Calculated properties

Task: estimate the r²SCAN, against HSE06's band edges result for the K interstitial (Kᵢ) in AlNdO₃ in Imma (remark: 4f levels left out).
Answer: defect's donor level, below the conduction-band bottom 0.81 eV and defect's deepest level, from the nearer band edge 0.81 eV

Task: estimate the r²SCAN+rVV10, against HSE06's band edges result for P replacing S (P_S) in LiS₂Y in R3̄m.
Answer: defect's donor level, below the conduction-band bottom 2.21 eV, dopant acceptor level above the valence-band top 1.12 eV and defect's deepest level, from the nearer band edge 1.12 eV